Simulation summary

| Crystal | Space group | System | Theory | Remark | Result |
|---|---|---|---|---|---|
| a free-standing (100) film of 6 cation layers cut from polar orthorhombic (Pca21) HfO2 | - | polar axis c, with 2 NH3 taken up on each face per 25 Å² cell | PBEsol on r²SCAN+rVV10 geometries | not checked against measurements; the bare film is only metastable; it may have no barrier to the lower form; only metastable | average adsorption energy E_ads per NH3 molecule, referenced to the clean slab (negative if favourable) -0.913 eV |
| bare β-Si3N4(10-10) | - | Cl atom (bonded to Si) of intact adsorbed SiH2Cl2, coverage 0.76 per nm² | PBEsol ΔSCF on r²SCAN+rVV10 geometries | not checked against measurements; at best metastable, as a reacted form is lower | Cl 2p3/2 XPS chemical shift referenced to the Cl atom bonded to Si in the free SiH2Cl2 molecule -0.25 eV |
| Mn_3 cluster on W(110) with a 1/2 ML (2×1) O overlayer in threefold hollows | - | lowest energy found, reactions with the surface allowed | r²SCAN+rVV10 | this method missed its lab check; it reacts with the surface, and a lower structure may well be missing | energy gain per atom on clustering of isolated adatoms (positive if clustering is favourable) 0.47 eV; cohesive energy per atom of the adsorbed cluster, including its bonding to the surface, vs. free atoms (positive = bound) 3.19 eV |
| the reaction RhH(CO)4* → RhH(CO)3* + CO* on Rh(111) precovered with 6.0 NH per nm² | - | 1.01 nm² cell | harmonic transition-state theory on RPBE//rev-vdW-DF2 | a bond is so stretched that an adsorbate may be little more than its pieces; the layer rearranges into a higher form than its reference, and a lower one may exist; an adsorbed state may be short-lived; it may split as it lands; no saddle, as the path falls straight to the products; may be too fast, as any rise to the separated fragments isn't counted | log₁₀ of the forward rate constant k_f (s⁻¹) at 200 °C 12.9; log₁₀ of the forward rate constant k_f (s⁻¹) at 300 °C 12.9; log₁₀ of the forward rate constant k_f (s⁻¹) at 400 °C 12.9 |
| wurtzite AlN | P6_3mc | Hf–Y complex (Hf_Al–Y_Al), charge -1, spin 1, about Cs symmetry, nucleus: Al with 4 N at 1.86 to 1.93 Å, 3.05 Å from the atom with the most spin | PBEsol on HSE06 geometries | the isotropic part lacks core polarization | ²⁷Al isotropic hyperfine coupling constant 18.8 MHz; axial part b of the aluminum-27 hyperfine interaction (A∥ = A_iso + 2b) 0.43 MHz |
| hydroxylated alpha-Al2O3 (1-102) carrying 4.1 × 10¹⁴ terminal and 4.1 × 10¹⁴ bridging OH per cm² | - | band of the Al-O stretch of OH bonded to Al (5 modes per cell), 1.2 nm² supercell | GGA-PBEsol | not checked against measurements; rough, from few k-points | absolute IR intensity A per cell (E ∥ surface, both directions summed) 720 km/mol |
| regular Si-Si bond with 2 added F atoms near the SiO2/Si0.75Ge0.25(001) interface, Si0.75Ge0.25 strained to Si | - | depth in Si0.75Ge0.25 = 1.5 Å, relative to interface 1 | HSE | one site in one model; includes a wider rearrangement of the stack; not checked against measurements | energy required to remove 2 F as free atoms, with the charge staying at +2 9.93 eV |
| Al(111) clean surface | - | reaction Cl* + SiH3* → SiH3Cl (ligand's removal by a reducing agent's fragment; following SiH3Cl → SiH3* + Cl*; the grafted Si is bonded to one Al of the surface), surface cell area 1.10 nm² | RPBE//r²SCAN+rVV10 | not checked against measurements | overall reaction energy, products separated 0.17 eV |
| zinc-blende AlN co-doped with 8.33% Si on the cation sublattice and 8.33% C on the anion sublattice | - | σ = 0, single SQS configuration, Al44Si4C4N44 | HSE06 on r²SCAN+rVV10 geometries | not checked against measurements | VBM relative to wurtzite, aligned at the anions -0.01 eV; LUMO level relative to the wurtzite phase's LUMO, aligned at the anions -1.51 eV |
| wurtzite GaN | - | F–P complex (F_N–P_N), charge +1, spin 1/2, about C1 symmetry, nucleus: Ga with 2 N at 1.92 Å and 1 P at 2.23 Å, with the most spin | DD-PBE0 on HSE06 geometries | this charge is never the stable one; the isotropic part lacks core polarization | Fermi contact term for ⁶⁹Ga 1242 MHz; Ga-69 dipolar hyperfine constant A_dip (A∥ = A_iso + 2A_dip) 81.6 MHz |
| the aqueous cleavage of the Si-N bond of Si(NH2)(OH)2-N(SiH3)2 (a cluster model of silicon nitride) by HF with HCl | - | 3 further explicit waters, etchant at 1 mol/L, its parts already together, associative path | LC-ωPBE-D3(BJ)/SMD//B3LYP-D4 | this method missed its lab check | relative free energy of the product complex (PC) at 25 °C, with the sum of the isolated reactants set to zero -82.3 kJ/mol |
| InGaZnO4 in non-crystalline form | - | one Ar atom, single-cell bottleneck, center-to-nearest-atom distance 0.75 Å in the pristine glass, closest approach 2.70 Å between Ar and In | r²SCAN+rVV10 | not checked against measurements; a learned potential made the glass; bonds of the glass change; the gas only turns or shifts at the saddle; a lower path may be missing | activation energy for permeation, from the gas phase to the top of the easiest path through the glass 4.35 eV; diffusion barrier (highest point on the lowest-barrier path through the glass, relative to the lowest-energy site) 2.74 eV; ZPE correction to the activation energy of permeation 0.03 eV |
| gaseous NbCl4(OiPr) | - | name: tetrachloro(isopropoxo)niobium | ωB97M-V without VV10//ωB97X-D3(BJ) | not checked against measurements | electronic contribution to the mean static polarizability 22.1 Å³ |
| amorphous multicomponent oxide with In, Ga and Zn cations in a mole ratio of 1:3:6 | - | O atom (bonded to 1 In, 1 Ga and 1 Zn at 1.85 to 2.11 Å), undefected host, quenched structure no. 8 | LAK on r²SCAN geometries | such values missed their lab check; a learned potential made the glass | ¹⁷O NMR quadrupolar coupling parameter C_Q 3.02 MHz |
| an N vacancy near the interface of SiO2 on GaN(1-100) | - | 3.3 Å into the GaN from interface 1, at a site bonded to 4 Ga | HSE | one site in one model | total spin magnetisation in charge state +1 0.00 Bohr magnetons; d(Ga–Ga), shortest across the vacancy in the +1 charge state 2.94 Å |
| WSi2 | - | (5 4 -3) surface, C11b structure, unreconstructed, vicinal to (110) | r²SCAN+rVV10 on rescaled PBEsol geometries | not checked against measurements | γ_surf 2.85 J/m² |